DFT results

| Crystal | Space group | Case | Functional | Remark | Result |
|---|---|---|---|---|---|
| Ta4Ru5 | I4/mmm | - | PET-OMat-S (machine-learned potential) | - | isotropic shear modulus μ (Hill approximation) 87.67 GPa; Young's modulus E in the Hill approximation 233.8 GPa; elastic stiffness constant C11 327.5 GPa; elastic stiffness constant C12 182.6 GPa; elastic stiffness constant C13 195.8 GPa; elastic stiffness constant C33 304.2 GPa |
| TiWMn | I4mm, No. 107 | - | mBEEF | doubtful: the cell may not be fully relaxed | mean density of states in a window of roughly ±0.2 eV centred on E_F 0.429 states/eV per atom; Fermi velocity averaged over the Fermi surface 5.405 10⁵ m/s |
| CaRhO6Br | P312, No. 149 | - | HSE06 | - | calculated band gap 2.6 eV |
| Y2TiMoCSi2 | Cm, No. 8 | - | PET-OMat-S (machine-learned potential) | - | bulk modulus B 121 GPa |
| Ca5Pb4Al | P4/mmm, No. 123 | pressurized to 0.5 GPa | HSE06 | - | mean atomic volume 29 Å3/atom |
| SrGaSiH | P3m1, No. 156 | +1.2% (10-10) biaxial strain | rev-vdW-DF2 | - | calculated minimum direct band gap 1.052 eV |
| CsAcSe2 | P63/mmc, No. 194 | - | PBEsol | - | lowest zone-center optical phonon frequency (negative if imaginary) 25.50 cm⁻¹ |
| HMnOI | Pmc21 | - | HSE06 | - | largest single-site spin moment (m_max) 4.581 μB |
| Ta2ReS2Se4 | P3m1 | - | r2SCAN+D3(BJ) | - | crystal density 8.010 g/cc; ⟨d_NN⟩ 2.522 angstrom; lattice constant a 3.387 angstrom; cell parameter along the c axis 19.37 angstrom; mean distance between the rhenium site and the 6 closest atoms 2.413 angstrom |
| CrMoAs2 | Pmc21, No. 26 | pressurized to 8 GPa | r2SCAN | - | d_max from Cr to its first coordination shell 2.501 angstrom; ΔV/V_0 -4.104 % |
| Ti3Si4C7 | R3m, No. 160 | - | SevenNet-0 (machine-learned potential) | - | elastic stiffness constant C44 24.45 GPa; polycrystalline Poisson's ratio ν (Hill average) 0.380; polycrystalline P-wave velocity 8.743 km s⁻¹; transverse acoustic velocity v_T in polycrystalline form 3.851 km s⁻¹; θ_D from elastic constants 572.9 K |
| Hf4Ti2SiGe3 | Amm2, No. 38 | - | MACE-MPA-0 (machine-learned potential) | - | mean atomic volume 18 Å3/atom |
| Bi2TeO6 | Cmce, No. 64 | - | PBEsol | - | median photon energy of the optical transitions 6.430 eV |
| VFe4AlSi2 | R3m | R3m order with 25% unlike pairs | vdW-DF2 | doubtful: it includes the strain energy of another functional's geometry | configurational energy relative to the ordered R-3m structure containing 100% unlike pairs 83.60 meV atom⁻¹ |
| Co2PtPdNi4 | Pmm2, No. 25 | - | PBEsol | - | mean density of states in a window of roughly ±0.2 eV centred on E_F 1.442 states/eV per atom; spin polarisation near the Fermi level -74.70 %; largest single-site spin moment (m_max) 1.792 μB |
| Ir2PtPd | P4/mmm | - | HSE06 | - | mean atomic volume 14 Å3/atom |